compound, symmetry, system, theory, remark, result
zinc-blende ZnS, F-43m, "interstitial H, net spin 1 μB at charge 0 and 0 μB at charge -1", r²SCAN, one charge is never the lowest (negative U); such energies were too low in their lab check, "E_em for electron capture at q = 0 (vertical, if radiative) 0.54 eV; vertical photoionisation energy for electron release from charge state -1 2.23 eV; vertical transition energy for radiative hole capture, initial charge state -1 0.48 eV; optical ionization energy (vertical) for hole detrapping from charge 0 2.17 eV"
amorphous ternary oxide containing indium and zinc in a mole ratio of 1 to 1, -, "Zn atom (bonded to 4 O; 2.41 Å from the defect) at an O vacancy with one H 3.4 Å away (charge -1; as H on metal; the missing O was bonded to 3 In and 1 Zn; the metals nearest to the vacant site are Zn at 1.6 Å, In at 1.9 Å, In at 1.9 Å, In at 2.8 Å and In at 3.4 Å)", LAK on r²SCAN geometries, "such values missed their lab check; a learned potential made the glass; it may ionize in a larger cell; metals trap two of the electrons, and in HSE06 such forms are almost never as stable as charge +1", nuclear quadrupole coupling constant C_Q of ⁶⁷Zn -19.3 MHz
monoclinic zirconium dioxide, P21/c, "C_O-Sr_Zr pair, charge -1, spin 1/2, on the O site with 3 Zr at a mean 2.09 Å, about C1 symmetry, nucleus: Zr with 7 O at 2.05 to 2.27 Å, 3.13 Å from the atom with the most spin", HSE06, the isotropic part is numerically unsure by about 3 MHz; the isotropic part lacks core polarization, ⁹¹Zr isotropic hyperfine coupling constant -15.1 MHz
amorphous InGaZnO4 surface model (OH coverage = 6.9 nm⁻²), -, "band of the bend of OH bonded to two Zn (mixed with the W-F stretch of F bonded to W; the lower in wavenumber of 2 such; one mode per cell) at the reacting site before the step O-H* + O-WF5* → (O)2WF4* + HF (earlier: WF6 binds at O-H and loses F as HF), A_cell = 1.2 nm²", rev-vdW-DF2, "not checked against measurements; one small patch, and a learned potential made the glass", IR band intensity per simulation cell (electric field along the surface normal) 22 km/mol
an O vacancy near the interface of amorphous HfO2 on amorphous SiO2 (model 2), -, "1.8 Å into the amorphous HfO2 from interface 1, total charge 0, reaction: among the atoms of the O vacancy + H2, a step that breaks Hf-O, Hf-O, Hf-H, Hf-H, Hf-O and Hf-O and forms Hf-H, Hf-H, Hf-O and Hf-H", r²SCAN + transition-state theory with a kT/h prefactor, one path at one site in one model; a more direct path may be much lower; not checked against measurements, log10 of the zero-point-energy-corrected forward reaction frequency in Hz (s⁻¹) at 125 °C 7.3; log10 of the zero-point-energy-corrected forward reaction frequency in Hz (s⁻¹) at 400 °C 9.8; base-10 logarithm of the reverse rate constant (s⁻¹) including zero-point energy at 125 °C -2.7; base-10 logarithm of the reverse rate constant (s⁻¹) including zero-point energy at 400 °C 3.9
adsorbate-free NiAl(110), -, "ordered monolayer of the alkyne C14H26 (R-C≡CH → RCC* + ½ H2, R = dodecyl), 4.33 molecules per square nanometre, with 1 in the computational cell", BEEF-vdW on rev-vdW-DF2 geometries, this kind of calculation missed its lab check; such changes were mostly too negative, work function change upon coating -1.31 eV
"surface step NH3* + O* → NH2* + OH* on the Al/Cu-terminated (001) surface of η2-CuAl, indexed with b < c < a", -, -, rev-vdW-DF2, -, "r(N···H) of the scissile bond in the transition structure 1.44 angstrom; H···O distance in the TS geometry (bond making) 1.14 angstrom; ν‡ (magnitude of the imaginary frequency, fixed slab) 413 cm-1; Bader charge on the adsorbate in the transition state (net) -1.71 e; ZPE(TS) − ZPE(reactant state) -0.12 eV"
pre-reactive complex for the protonolysis reaction Al(CH3O)(CH3)Cl + CH3OH → Al(CH3O)2Cl + CH4 in the gas phase, -, singlet state, ωB97M-V//ωB97X-D3(BJ), not checked against measurements, enthalpy relative to the separated reactants at 298 K -96.9 kJ/mol
gas-phase dissociation PH(NEtMe)2⁺ → P(NEtMe)2⁺ + H, -, -, ωB97M-V//ωB97X-D3(BJ), not checked against measurements, dissociation energy (T = 0 K) 1.28 eV
"thermal ALD of TiSi2 on Si/Ti-terminated C54-TiSi2(131) (axes a < b < c) from Ti(N(CH3)2)3Cp, then SiH3Cl", -, "doses: 10 Pa for 2 s then 100 Pa for 10 s, with 5 s purges", a mean-field microkinetic model on rev-vdW-DF2 (worse than guessing on published processes), "this model missed its lab check; the precursor already loosens a ligand as it lands; the model has no sink for the precursor's carbon, so any that stays limits growth; saturation is unsure, as dense layers rebuild the surface; no growth of TiSi2, with solid SiC favoured; that may be false, as this functional puts deposition too far uphill", net Si growth per cycle at 400 °C 0.00 atoms/nm²; net Ti growth per cycle at 400 °C 0.00 atoms/nm²
non-crystalline Ta3N5, -, "one H2 molecule, deepest energy well in a single cell, centered 2.58 Å from the closest atom of the undisturbed matrix, with a closest contact of 2.45 Å between H and N", r²SCAN on r²SCAN+rVV10 geometries, "not checked against measurements; a learned potential made the glass; for the intact gas, which may also react with the glass", incorporation energy relative to the isolated gas species (negative if bound) 0.27 eV
"In-Ga-Zn oxide (amorphous, 1:3:6 metal atomic ratio)", -, "O atom (bonded to 1 Ga and 3 Zn; 3.42 Å from the defect) at interstitial H (charge -1; as a hydroxyl; nearest metals Zn at 2.6 Å, Zn at 2.6 Å, Zn at 2.6 Å, Ga at 2.6 Å and Zn at 2.8 Å)", LAK on r²SCAN geometries, "such values missed their lab check; a learned potential made the glass; it may ionize in a larger cell; metals trap two of the electrons, and in HSE06 such forms are almost never as stable as charge +1; includes a lasting rearrangement of the glass", nuclear quadrupole coupling constant C_Q of ¹⁷O -2.85 MHz
gallium nitride, -, "As_N-B_Ga pair, charge +4, C1 symmetry, local vibrational mode: the 3rd highest of 5 found about its light atoms, mostly of atoms other than the defect's B", r²SCAN, further local modes may be missing; may lie within the host's longitudinal optical band, change in harmonic wavenumber when the defect's boron-11 atom is replaced by boron-10 2.3 cm-1
HfZrO4, P21, "interstitial Au, an ordered alloy, with the pure elements as reservoirs", HSE06, a lower state may be missing; not checked against measurements, midgap formation energy 7.14 eV; lowest-formation-energy charge state at midgap 1 e; defect formation energy of the +4 charge state for E_F at the valence band edge 0.47 eV; defect formation energy of the +3 charge state for E_F at the valence band edge 0.76 eV; defect formation energy of the +1 charge state for E_F at the valence band edge 4.27 eV; defect formation energy of the -1 charge state for E_F at the valence band edge 11.15 eV
4H-SiC, P63mc, "C on Si's site next to P on Si's site, on the quasi-cubic site of Si and the quasi-cubic site of Si, net spin 1 μB at charge 0 and 0 μB at charge -1", HSE06, one charge is never the lowest (negative U); such values missed their lab check, "Franck–Condon relaxation energy in charge state 0 after a vertical transition from charge state -1 0.80 eV; S (q = 0, from the q = -1 geometry) 12; effective phonon energy at charge 0, 0/-1 configuration coordinate 61 meV; Franck–Condon relaxation energy in charge state -1 after a vertical transition from charge state 0 0.52 eV; S (q = -1, from the q = 0 geometry) 8.0; effective phonon energy at charge -1, 0/-1 configuration coordinate 59 meV"
Hf(NH)F(ads) → HfF(ads) + NH(ads) on mixed-terminated (Hf/N) HfN(100), -, -, RPBE//rev-vdW-DF2, this method puts whole depositions too far uphill, "reaction energy E_rxn, non-interacting separate adsorbates 1.87 eV"
"Sb-doped AlN (P63mc, 2.78% of N sites substituted, 1.3×10²¹ cm⁻³)", -, "neutral dopants arranged periodically, fixed undoped r2SCAN cell, without spin-orbit interaction", HSE06 on r²SCAN geometries, not checked against measurements, calculated mean energy of the second-lowest impurity band in the gap relative to the VBM 2.00 eV; calculated lower edge of the second-lowest in-gap impurity band relative to the valence band maximum 1.78 eV; calculated upper edge of the second-lowest in-gap impurity band relative to the VBM 2.24 eV; electron occupancy of the next-to-lowest impurity band in the gap 100 %; fraction of the second-lowest impurity band in the gap localized on Sb 50 %; Sb neighbor projection of the second-lowest in-gap impurity band 12 %
reaction Al(hfac)* → Al* + hfac* on Al/Cu-terminated θ-CuAl2(101), -, hfac: hexafluoroacetylacetonate, r²SCAN+rVV10//rev-vdW-DF2, the same calculation in rev-vdW-DF2 missed its lab check; a much lower path may exist, transition-state energy relative to the adsorbed reactant 1.40 eV
α-cristobalite SiO2(101) surface with 4.9 single silanol groups per nm², -, "band of the symmetric Al-C stretch of CH3 bonded to Al (one mode per cell) at the reacting site after the step Hf-O-H* + AlMe3 → Hf-O-AlMe2* + CH4 (earlier: HfCl4 binds at O-H and loses Cl as HCl, then H2O replaces the grafted group's Cl with OH, releasing HCl (three times)), A_cell = 1.6 nm²", r²SCAN+rVV10, not checked against measurements; the product may have lower forms, IR band intensity per simulation cell (electric field along the surface normal) 5.5 km/mol
amorphous In-Zn oxide (In:Zn = 1:5), -, "O atom (bonded to 4 Zn at 1.96 to 2.04 Å) (the lower in coupling of 2 such), defect-free, quenched sample 5", HSE06 on r²SCAN geometries, "such values missed their lab check; a learned potential made the glass; the sign means little, as η is near 1", nuclear quadrupole coupling constant C_Q of ¹⁷O -2.63 MHz
rutile titanium dioxide, -, "Fe_Ti center, total magnetic moment 5 μB for q = -1 and 4 μB for q = -2", r²SCAN + one-dimensional multiphonon theory with HSE06 coupling, "depends on the cell's size; from an extrapolated curve; such values missed their lab check badly, and real capture can be far faster", "electron-capture cross section of the -1 charge state at room temperature, direct multiphonon process 6.5e-16 cm²"
single Co adatom on one layer of pseudomorphic Ru on Mo(110), -, -, transition-state theory on PBEsol, "not checked against measurements; the adatom is partly embedded, or the surface buckles under it; probably depends on the cell's size; the added element's arrangement is assumed; the prefactor is assumed, and may be tenfold off", hopping rate per path in the easiest direction at 25 °C 220000 s⁻¹; hopping rate per path in the easiest direction at 100 °C 8.6e+06 s⁻¹; hopping rate per path in the easiest direction at 250 °C 6.2e+08 s⁻¹; hopping rate per path in the easiest direction at 400 °C 7e+09 s⁻¹
amorphous ternary oxide containing gallium and zinc in a mole ratio of 1 to 2, -, "Zn atom (with a share of the trapped electrons; neighbours O at 1.97, 2.00 and 2.03 Å; nearest metal Ga at 2.37 Å; 2.61 Å from the defect) at interstitial H (charge -1; as a hydroxyl; nearest metals Zn at 2.4 Å, Zn at 2.5 Å, Zn at 2.6 Å, Zn at 2.6 Å and Ga at 3.2 Å)", HSE06 ΔSCF on r²SCAN geometries, "not checked against measurements; a learned potential made the glass; metals trap two of the electrons, and in HSE06 such forms are almost never as stable as charge +1; includes a lasting rearrangement of the glass; without the cell's charged background, about 0.2 eV higher per unit of positive charge", ΔE_B(Zn 2p) with respect to the pristine-film Zn average -0.48 eV
clean Si(001)-(2×1) surface, -, "reaction PH2C(CH3)3(g) → PHC(CH3)3* + H* (dissociative adsorption) at neighbouring atoms of two dimers in one row (bare Si and bare Si), lateral cell area of 2.36 nm²", rev-vdW-DF2//r²SCAN+rVV10, r2SCAN+rVV10 missed its lab check on barriers; the path was followed in a higher electronic state, energy barrier measured from the adsorbed state 0.62 eV